Formula, Space group, Theory, Debye temperature [K], observed
V2CAs MAX phase, -, HSE06+D3, 714, "Debye temperature = 444 K (211 MAX phase, calorimetric)"
LiIn, Fd-3m, HSE06+D3, 276, -